First-principles data

formula; case; theory; remark; result
oxidation by aqueous H2O2 plus HF of the Si-Si back bond of Si(OH)-Si at a corner of an H-capped Si10 cluster ((111) model); 3 further explicit waters, etchant at 1 mol/L, its parts already together, an alternative to the lowest path found, multistep oxidation; r2SCAN-D4/SMD//B3LYP-D4; this method missed its lab check; Gibbs energy of activation at 25 °C taken as the largest increase from the reactants or any preceding minimum 71.8 kJ mol⁻¹
the aqueous cleavage of the Ge-Si bond of GeH2F-SiH3 (a cluster model of SiGe) by HF; 3 further explicit waters, etchant at 1 mol/L, direct path with no adduct; r2SCAN-D4/SMD//B3LYP-D4; "this method missed its lab check; ωB97M-V's barriers for Ge and SiGe are far above those from measured etch rates"; "Gibbs energy of activation at 25 °C taken as the largest increase from the reactants or any preceding minimum 151.6 kJ mol⁻¹; log10(k_Eyring/s⁻¹) per bond at 25 °C with 1 mol/L etchant -13.8"
HF/H3O⁺-mediated cleavage of the Ti–N bond in aqueous solution (oxidised titanium nitride surface modelled as a TiF3-NHTi(OH)3 cluster); 3 further explicit waters, etchant at 1 mol/L, its parts already together, an alternative to the lowest path found, a path on which the metal first binds the new group; ωB97M-V/SMD//B3LYP-D4; "this method missed its lab check; the metal has fewer neighbors than in many solids, so may react far more easily than its film; the metal may hold too few waters; ωB97M-V's barriers on metals are below measured ones; forms with a further bridge, which can be much lower, were left out"; Gibbs energy of activation at 25 °C taken as the largest increase from the reactants or any preceding minimum 45.8 kJ mol⁻¹
aqueous oxidation of the Ge-Ge bond of Ge(OGeH3)2(GeH3)-GeH3 (a cluster model of germanium under its native oxide) by H2O2; 3 further explicit waters, etchant at 1 mol/L, an alternative to the lowest path found, multistep oxidation; ωB97M-V/SMD//B3LYP-D4; "this method missed its lab check; probably too high, as this functional overestimates saddles with a long O-O bond; ωB97M-V's barriers for Ge and SiGe are far above those from measured etch rates"; Gibbs energy of activation at 25 °C taken as the largest increase from the reactants or any preceding minimum 139.6 kJ mol⁻¹
the aqueous cleavage of the Si-O bond of SiH3-OSiH3 (a cluster model of hydrogen silsesquioxane) by OH⁻; 3 further explicit waters, etchant at 1 mol/L, associative path; PBE0-D3(BJ)/SMD//B3LYP-D4; this method missed its lab check; "Gibbs energy of activation at 25 °C taken as the largest increase from the reactants or any preceding minimum 30.7 kJ mol⁻¹; log10(k_Eyring/s⁻¹) per bond at 25 °C with 1 mol/L etchant 7.4"
the aqueous cleavage of the B-O bond of [BF3-OSiH3]⁻ (a cluster model of borosilicate glass) by water (helped by H3PO4); 3 further explicit waters, etchant at 1 mol/L, an alternative to the lowest path found, dissociative path; r2SCAN-D4/SMD//B3LYP-D4; "this method missed its lab check; rough, as a constrained structure stands in for a saddle"; Gibbs energy of activation at 25 °C taken as the largest increase from the reactants or any preceding minimum 126.0 kJ mol⁻¹
the aqueous oxidation of the Si-H bond of Si(SiH3)2F-H (a cluster model of silicon) by peracetic acid with HF; 3 further explicit waters, etchant at 1 mol/L, its parts already together, multistep oxidation; r2SCAN-D4/SMD//B3LYP-D4; this method missed its lab check; "Gibbs energy of activation at 25 °C taken as the largest increase from the reactants or any preceding minimum 45.9 kJ mol⁻¹; decadic logarithm of the Eyring–Polanyi rate per bond in s⁻¹ at 25 °C with the pre-formed etchant complex at 1 mol dm⁻³ 4.8"
Ti–O bond cleavage in the titanium silicate cluster model TiF3–OSi(OH)3 by aqueous H2O2 with the reagent's O–O bond left intact; 3 further explicit waters, etchant at 1 mol/L, an alternative to the lowest path found, a path on which the metal first binds the new group; r2SCAN-D4/SMD//B3LYP-D4; "this method missed its lab check; the metal has fewer neighbors than in many solids, so may react far more easily than its film; the metal may hold too few waters; ωB97M-V's barriers on metals are below measured ones; forms with a further bridge, which can be much lower, were left out"; Gibbs energy of activation at 25 °C taken as the largest increase from the reactants or any preceding minimum 28.1 kJ mol⁻¹
the aqueous cleavage of the Si-N bond of Si(NH2)2(OH)-NHSiH3 (a cluster model of silicon nitride) by F⁻; 2 further explicit waters, etchant at 1 mol/L, an alternative to the lowest path found, associative path; r2SCAN-D4/SMD//B3LYP-D4; "this method missed its lab check; ωB97M-V's Si-N barriers are far below those from measured etch rates"; Gibbs energy of activation at 25 °C taken as the largest increase from the reactants or any preceding minimum 48.8 kJ mol⁻¹
aqueous cleavage of the Si-O bond of Si(OH)3-OAs(OH)2 (a cluster model of arsenic-doped oxide) by OH⁻ with N(CH3)4⁺; 3 further explicit waters, etchant at 1 mol/L, its parts already together, an alternative to the lowest path found, associative path; PBE0-D3(BJ)/SMD//B3LYP-D4; this method missed its lab check; Gibbs energy of activation at 25 °C taken as the largest increase from the reactants or any preceding minimum 62.9 kJ mol⁻¹
reaction in which H2O2 in water oxidizes the indium–phosphorus bond of the InP model cluster In(OH)2(H2O)-PH2; 1 further explicit water, etchant at 1 mol/L, an alternative to the lowest path found, multistep oxidation; PBE0-D3(BJ)/SMD//B3LYP-D4; "this method missed its lab check; the metal has fewer neighbors than in many solids, so may react far more easily than its film; the metal may hold too few waters; ωB97M-V's barriers on metals are below measured ones"; Gibbs energy of activation at 25 °C taken as the largest increase from the reactants or any preceding minimum 125.0 kJ mol⁻¹
aqueous H2O2 oxidation of the Ge–H bond in the SiGe model cluster Ge(GeH3)(SiH3)2–H; 3 further explicit waters, etchant at 1 mol/L, one-step oxidation; r2SCAN-D4/SMD//B3LYP-D4; "this method missed its lab check; B3LYP-D4 and ωB97M-V disagree, so the saddle may be misplaced; ωB97M-V's barriers for Ge and SiGe are far above those from measured etch rates"; "Gibbs energy of activation at 25 °C taken as the largest increase from the reactants or any preceding minimum 85.2 kJ mol⁻¹; log10(k_Eyring/s⁻¹) per bond at 25 °C with 1 mol/L etchant -2.1"
Ge–Ge oxidation in GeH(GeH3)2–GeH3 (Ge cluster model) by ClO⁻(aq); 3 further explicit waters, etchant at 1 mol/L, one-step oxidation; PBE0-D3(BJ)/SMD//B3LYP-D4; "this method missed its lab check; only the oxidant's O transfer was searched, and its Cl transfer may be much faster; ωB97M-V's barriers for Ge and SiGe are far above those from measured etch rates"; "Gibbs energy of activation at 25 °C taken as the largest increase from the reactants or any preceding minimum 110.1 kJ mol⁻¹; log10(k_Eyring/s⁻¹) per bond at 25 °C with 1 mol/L etchant -6.5"
aqueous cleavage of the Si-H bond of Si-H at a corner of a ten-atom cage cut from silicon and capped with H, as on a (111) face (a cluster model of silicon) by HF with H3O⁺; 3 further explicit waters, etchant at 1 mol/L, its parts already together, direct path with no adduct; r2SCAN-D4/SMD//B3LYP-D4; this method missed its lab check; "Gibbs energy of activation at 25 °C taken as the largest increase from the reactants or any preceding minimum 129.7 kJ mol⁻¹; decadic logarithm of the Eyring–Polanyi rate per bond in s⁻¹ at 25 °C with the pre-formed etchant complex at 1 mol dm⁻³ -9.9"
the aqueous cleavage of the W-O bond of WO2(OH)-OWO2OH (a cluster model of WO3) by HF; 2 further explicit waters, etchant at 1 mol/L, an alternative to the lowest path found, a path on which the metal first binds the new group; ωB97M-V/C-PCM//B3LYP-D4; "this method missed its lab check; the vibrations don't confirm a saddle; the metal has fewer neighbors than in many solids, so may react far more easily than its film; the metal may hold too few waters; ωB97M-V's barriers on metals are below measured ones; forms with a further bridge, which can be much lower, were left out"; Gibbs energy of activation at 25 °C taken as the largest increase from the reactants or any preceding minimum 45.0 kJ mol⁻¹
OH⁻ attack on a Zr(OH)3-OZr(OH)3 cluster representing ZrO2 with Zr–O bond rupture in aqueous medium; 3 further explicit waters, etchant at 1 mol/L, hydrolysis; LC-ωPBE-D3(BJ)/SMD//B3LYP-D4; "this method missed its lab check; the metal has fewer neighbors than in many solids, so may react far more easily than its film; the metal may hold too few waters; ωB97M-V's barriers on metals are below measured ones; forms with a further bridge, which can be much lower, were left out"; "Gibbs energy of activation at 25 °C taken as the largest increase from the reactants or any preceding minimum 47.7 kJ mol⁻¹; log10(k_Eyring/s⁻¹) per bond at 25 °C with 1 mol/L etchant 4.4"
hydrolysis of the Si-O bond of a SiH(CH3)2-OSiH3 model cluster (silylated oxide or low-k film) under acidic attack by H3O⁺ in aqueous solution; 3 further explicit waters, etchant at 1 mol/L, associative path; ωB97M-V/C-PCM//B3LYP-D4; "this method missed its lab check; probably too high, as the hydronium must stay beside the bond"; "Gibbs energy of activation at 25 °C taken as the largest increase from the reactants or any preceding minimum 81.3 kJ mol⁻¹; log10(k_Eyring/s⁻¹) per bond at 25 °C with 1 mol/L etchant -1.5"
H3PO4 attack on a Sc(OH)F(H2O)-NHSc(OH)2(H2O) cluster representing ScN with Sc–N bond rupture in aqueous medium; 3 further explicit waters, etchant at 1 mol/L, a path on which the metal first binds the new group; LC-ωPBE-D3(BJ)/SMD//B3LYP-D4; "this method missed its lab check; the metal has fewer neighbors than in many solids, so may react far more easily than its film; the metal may hold too few waters; ωB97M-V's barriers on metals are below measured ones; forms with a further bridge, which can be much lower, were left out"; "Gibbs free energy of activation ΔG‡ at 25 °C for the greatest climb from the reactants or any previously reached minimum (whether or not on the path) 54.0 kJ mol⁻¹; log10(k_Eyring/s⁻¹) per bond at 25 °C with 1 mol/L etchant 3.3"
Ge–Si bond oxidation by aqueous H2O2/HF in the GeH(OH)2-SiH3 cluster model of SiGe; 3 further explicit waters, etchant at 1 mol/L, its parts already together, multistep oxidation; r2SCAN-D4/SMD//B3LYP-D4; "this method missed its lab check; B3LYP-D4 and ωB97M-V disagree, so the saddle may be misplaced; ωB97M-V's barriers for Ge and SiGe are far above those from measured etch rates"; "Gibbs energy of activation at 25 °C taken as the largest increase from the reactants or any preceding minimum 45.0 kJ mol⁻¹; decadic logarithm of the Eyring–Polanyi rate per bond in s⁻¹ at 25 °C with the pre-formed etchant complex at 1 mol dm⁻³ 4.9"
Si–Si bond cleavage in the silicon cluster model SiF3-SiH3 by HF2⁻ in the presence of NH4⁺ in aqueous solution; 3 further explicit waters, etchant at 1 mol/L, its parts already together, associative path; LC-ωPBE-D3(BJ)/SMD//B3LYP-D4; this method missed its lab check; "Gibbs energy of activation at 25 °C taken as the largest increase from the reactants or any preceding minimum 75.2 kJ mol⁻¹; decadic logarithm of the Eyring–Polanyi rate per bond in s⁻¹ at 25 °C with the pre-formed etchant complex at 1 mol dm⁻³ -0.4"
acid hydrolysis of the In–P bond in the InP cluster model In(OH)2(H2O)-PH2 by aqueous H3O⁺; no further explicit waters, etchant at 1 mol/L, hydrolysis; LC-ωPBE-D3(BJ)/SMD//B3LYP-D4; "this method missed its lab check; the metal has fewer neighbors than in many solids, so may react far more easily than its film; the metal may hold too few waters; with so few waters the barrier may be far off; ωB97M-V's barriers on metals are below measured ones"; "Gibbs energy of activation at 25 °C taken as the largest increase from the reactants or any preceding minimum 98.0 kJ mol⁻¹; log10(k_Eyring/s⁻¹) per bond at 25 °C with 1 mol/L etchant -4.4"
aqueous oxidation of the Ge-Si bond of Ge(OH)-Si at a corner of a ten-atom cage cut from silicon and capped with H, as on a (111) face, with Si elsewhere (a cluster model of SiGe) by peracetic acid; 3 further explicit waters, etchant at 1 mol/L, an alternative to the lowest path found, multistep oxidation; r2SCAN-D4/SMD//B3LYP-D4; "this method missed its lab check; ωB97M-V's barriers for Ge and SiGe are far above those from measured etch rates"; Gibbs energy of activation at 25 °C taken as the largest increase from the reactants or any preceding minimum 67.6 kJ mol⁻¹
the aqueous cleavage of the Hf-O bond of Hf(OH)3-OHf(OH)3 (a cluster model of HfO2) by NH2OH (by its O); 3 further explicit waters, etchant at 1 mol/L, a path on which the metal first binds the new group; ωB97M-V/C-PCM//B3LYP-D4; "this method missed its lab check; the metal has fewer neighbors than in many solids, so may react far more easily than its film; the metal may hold too few waters; ωB97M-V's barriers on metals are below measured ones; forms with a further bridge, which can be much lower, were left out"; "Gibbs energy of activation at 25 °C taken as the largest increase from the reactants or any preceding minimum 64.7 kJ mol⁻¹; log10(k_Eyring/s⁻¹) per bond at 25 °C with 1 mol/L etchant 1.5"
NH3 attack on a MoO2(OH)-OMoO2OH cluster representing MoO3 with Mo–O bond rupture in aqueous medium; 3 further explicit waters, etchant at 1 mol/L, a path on which the metal first binds the new group; ωB97M-V/SMD//B3LYP-D4; "this method missed its lab check; B3LYP-D4 and ωB97M-V disagree, so the saddle may be misplaced; the metal has fewer neighbors than in many solids, so may react far more easily than its film; the metal may hold too few waters; ωB97M-V's barriers on metals are below measured ones; forms with a further bridge, which can be much lower, were left out"; "Gibbs energy of activation at 25 °C taken as the largest increase from the reactants or any preceding minimum 56.0 kJ mol⁻¹; log10(k_Eyring/s⁻¹) per bond at 25 °C with 1 mol/L etchant 3.0"
aqueous cleavage of the Si-Si bond of Si(OH)-Si across the dimer of a nine-atom cage cut from Si(100) and capped with H (a cluster model of silicon) by F⁻; 3 further explicit waters, etchant at 1 mol/L, associative path; ωB97M-V/C-PCM//B3LYP-D4; this method missed its lab check; "Gibbs energy of activation at 25 °C taken as the largest increase from the reactants or any preceding minimum 31.2 kJ mol⁻¹; log10(k_Eyring/s⁻¹) per bond at 25 °C with 1 mol/L etchant 7.3"
the aqueous cleavage of the Sn-O bond of Sn(OH)F2-OSn(OH)3 (a cluster model of SnO2) by HF with H3O⁺; 3 further explicit waters, etchant at 1 mol/L, its parts already together, a path on which the metal first binds the new group; r2SCAN-D4/SMD//B3LYP-D4; "this method missed its lab check; the metal has fewer neighbors than in many solids, so may react far more easily than its film; the metal may hold too few waters; ωB97M-V's barriers on metals are below measured ones; forms with a further bridge, which can be much lower, were left out"; "Gibbs energy of activation at 25 °C taken as the largest increase from the reactants or any preceding minimum 68.8 kJ mol⁻¹; decadic logarithm of the Eyring–Polanyi rate per bond in s⁻¹ at 25 °C with the pre-formed etchant complex at 1 mol dm⁻³ 0.7"
the aqueous cleavage of the Si-C bond of Si(OSiH3)(OH)2-CH3 (a cluster model of a low-k organosilicate) by two HF; 3 further explicit waters, etchant at 1 mol/L, its parts already together, an alternative to the lowest path found, associative path; r2SCAN-D4/SMD//B3LYP-D4; this method missed its lab check; Gibbs energy of activation at 25 °C taken as the largest increase from the reactants or any preceding minimum 152.1 kJ mol⁻¹
aqueous cleavage of the Ge-O bond of GeH2(GeH3)-OH (a cluster model of germanium) by OH⁻; 3 further explicit waters, etchant at 1 mol/L, associative path; ωB97M-V/SMD//B3LYP-D4; this method missed its lab check; "Gibbs energy of activation at 25 °C taken as the largest increase from the reactants or any preceding minimum 41.0 kJ mol⁻¹; log10(k_Eyring/s⁻¹) per bond at 25 °C with 1 mol/L etchant 5.6; log_10 of the second-order transition-state theory rate constant per bond in M⁻¹ s⁻¹ (25 °C, dilute limit) 5.6"
Ge(OH)3-GeH3 + H2O + H3O⁺ in water, Ge-Ge bond cleavage by acid hydrolysis (cluster model of germanium); 3 further explicit waters, etchant at 1 mol/L, an alternative to the lowest path found, direct path with no adduct; PBE0-D3(BJ)/SMD//B3LYP-D4; "this method missed its lab check; probably too high, as the hydronium must stay beside the bond; ωB97M-V's barriers for Ge and SiGe are far above those from measured etch rates"; Gibbs energy of activation at 25 °C taken as the largest increase from the reactants or any preceding minimum 200.7 kJ mol⁻¹
the aqueous cleavage of the Si-O bond of Si(OH)2-O in the ring Si(OH)2O(SiH2O)2 (a cluster model of strained SiO2) by HF with HCl; 3 further explicit waters, etchant at 1 mol/L, its parts already together, an alternative to the lowest path found, associative path; ωB97M-V/SMD//B3LYP-D4; this method missed its lab check; Gibbs energy of activation at 25 °C taken as the largest increase from the reactants or any preceding minimum 60.2 kJ mol⁻¹
the aqueous cleavage of the Si-O bond of SiF3-OSi(OH)3 (a cluster model of SiO2) by H3PO4; 2 further explicit waters, etchant at 1 mol/L, an alternative to the lowest path found, associative path; PBE0-D3(BJ)/SMD//B3LYP-D4; this method missed its lab check; Gibbs energy of activation at 25 °C taken as the largest increase from the reactants or any preceding minimum 56.2 kJ mol⁻¹
aqueous cleavage of the Ge-Si bond of Ge(OH)-Si at a corner of a ten-atom cage cut from silicon and capped with H, as on a (111) face, with Si elsewhere (a cluster model of SiGe) by water; 3 further explicit waters, in pure water, direct path with no adduct; LC-ωPBE-D3(BJ)/SMD//B3LYP-D4; "this method missed its lab check; ωB97M-V's barriers for Ge and SiGe are far above those from measured etch rates"; "Gibbs energy of activation at 25 °C taken as the largest increase from the reactants or any preceding minimum 165.3 kJ mol⁻¹; base-10 logarithm of the per-bond Eyring rate (s⁻¹) in neat water at 25 °C -16.2"